Compound; Symmetry; Case; Theory; Computed energy gap [eV]; expt.
CuMg5; P-62m; (10-10) facet, slab thickness = 18.4 Å; DFT (PBEsol); 0.00; -
Sr5Ca; Pmmn; -; HISS; 0.00; -
Sc2RuSn; P4/mmm; (110) surface, 9.1 Å film; SCAN+rVV10; 0.00; -
Nb5W2; I4/mmm; -; DFT (r2SCAN); 0.00; -
InAl2P2Sb; I-4m2; (100) surface, 4.1 Å film; GW (G₀W₀@r²SCAN); 3.09; -
GaTiZnZr; I-4m2; -; r²SCAN+D3(BJ)-ATM; 0.00; -
AuBa2Mg; R3m; -; HISS; 0.00; -
Ag4Au; -; slab cut parallel to the (10-11) plane, parent-cubic {733} orientation, with a thickness of about 10 Å; OFR2; 0.00; -
F2O6P2Ti; P-3m1; -; DFT (r2SCAN); 2.88; -
NiAu2Zn3; -; (101) film, about 9 Å thick (on the ordered crystal's own axes), with Ag for the outermost Au; hybrid DFT (HSE06); 0.00; -
Rh; R-3m; -; WC; 0.00; Rh (phase not stated): band gap = 0 eV (a metal, no gap)
Bi2HfO5SSr; P1; -; DFT (r2SCAN); 2.73; -